DFT results

We ran hybrid DFT (HSE06) on orthorhombic TaRh5 (Cmmm) (remark: without LO-TO splitting) and found that its highest Γ-point phonon frequency is 262 1/cm.
When CuGa2AsSe2 (I-4m2) is calculated with PET-MAD-S 1.6 (machine-learned potential) (remark: without LO-TO splitting), the highest Γ-point phonon frequency is 263 1/cm.
We ran rVV10 on monoclinic C14H10N2 (P2_1/c) (at 0.5 GPa) (remark: doubtful: the cell may not be fully relaxed; without LO-TO splitting) and found that its highest Γ-point phonon frequency is 3456 1/cm.
When orthorhombic FePt5 (Cmmm) is calculated with PET-OMat-S (machine-learned potential) (remark: without LO-TO splitting), the highest Γ-point phonon frequency is 191 1/cm.